Within PBEsol+DMFT at 600 K with a fixed double counting, paramagnetic, Cs$_2$NbTe$_5$Ti$_2$ [P-6m2] is found to have a paramagnet's gap by DMFT of 0.0 eV, a mass enhancement by DMFT of 1.93, an electronic heat capacity coefficient γ by DMFT, per formula unit of 51.0 mJ/(mol K²), a largest instantaneous local moment along one axis by DMFT of 1.81 μB and a paramagnet's largest lasting local moment along one axis by DMFT of 0.89 μB.
GeY$_7$ [Fm-3m] was studied in DFT (r2SCAN), where its net magnetic moment equals 0.10 μB/atom.
FeS$_4$Y$_2$ [R-3m] was studied in r²SCAN+rVV10 (remark: the magnetic order is undecided), where its net magnetic moment equals 0.57 μB/atom.
magnesium cobalt sulfide (MgCo$_2$S$_4$) [Fd-3m] was studied in DFT (r2SCAN), where its shear modulus equals 46.9 GPa and its Young's modulus equals 123 GPa.
N$_2$SeSr$_2$ [I4$_1$/amd] was studied in DFT (r2SCAN), where its shear modulus equals 32 GPa and its Young's modulus equals 81 GPa.
Within r²SCAN+rVV10, In$_2$PtTe$_5$ [R-3m] is found to have a density of 7.83 g/cm³, an energy above competing phases of 34 meV/atom, a cohesive energy of 3.38 eV/atom and a states at Fermi level of 0.25 per eV per atom.
Within DFT (r2SCAN), CuSc2O4 [P21/m] is found to have a formation energy of -2.83 eV/atom.
CrGa$_3$Te$_6$ [Cm] was studied in r²SCAN+rVV10, where its formation energy equals -0.36 eV/atom.
Within DFT (r2SCAN), B$_2$Ir$_5$Sc$_2$Si [P4/mbm] is found to have a bulk modulus of 265 GPa.
Hf$_3$Ni$_2$Si$_3$ [Cmcm] was studied in DFT (r2SCAN), where its net magnetic moment equals 0.00 μB/atom.
Within r²SCAN+rVV10, vanadia (V$_2$O$_5$) [C2/m] is found to have a bulk modulus of 73 GPa. Measurements on V2O5 (Pmmn) find a bulk modulus of 50 GPa.
titanium(III) borate (TiBO$_3$) [C2/c] was studied in r²SCAN+U, where its lead of the best altermagnetic order over the best other equals -8.0 meV per magnetic atom.
Within hybrid DFT (HSE06), AsNaZn [P4/nmm] is found to have a computed least direct gap of 1.22 eV.
Within DFT (r2SCAN), BaF$_8$W [P-62m] is found to have a volume of 15.7 Å³/atom.
cobalt difluoride (CoF$_2$) [Pbcn] was studied in hybrid DFT (HSE06), where its computed band gap equals 4.95 eV.
Within DFT (r2SCAN), TlPd2TiO5 [Imma] is found to have a density of 7.81 g/cm³, an energy above competing phases of 129 meV/atom, a cohesive energy of 4.71 eV/atom and a states at Fermi level of 0.27 per eV per atom.
Within DFT (r2SCAN), SrHfSnS5 [P21/m] is found to have a net magnetic moment of 0.00 μB/atom.
Fe$_2$NNi$_4$ [Cmmm] was studied in DFT (r2SCAN), where its formation energy equals 0.02 eV/atom.
Within r²SCAN+rVV10, CrFe3As3 [C2/m] is found to have a volume of 14.9 Å³/atom.
Within DFT (r2SCAN), BaIn$_2$O$_6$Ru [P6$_3$/mmc] (remark: the magnetic order is undecided) is found to have a net magnetic moment of 0.00 μB/atom.
N$_3$Sc$_2$Y [P-3m1] was studied in hybrid DFT (HSE06), where its net magnetic moment equals 0.00 μB/atom.
Within r²SCAN+rVV10, NbSeF2 [Cmmm] is found to have a volume of 15.3 Å³/atom.
Within r²SCAN+rVV10, Cl$_2$F$_4$O$_3$ [Pnma] is found to have a formation energy of -0.46 eV/atom.
BIrMn [Pnma] was studied in DFT (r2SCAN), where its largest atomic moment equals 3.58 μB, its magnetisation equals 0.00 T, its size of the spin polarisation at Fermi level equals 0.00 % and its lead of parallel spins over the best other order equals -172.8 meV per magnetic atom.